Calculated properties

Task: estimate the PBEsol result for Hf₂Ge₃SiN₈ [R3̄m] (remark: doubtful: the cell and its end members may not have kept one structure).
Answer: excess enthalpy over a mechanical mixture of R3̄m Ge₅SiN₈ and R3̄m Hf₅SiN₈ 120.9 meV/atom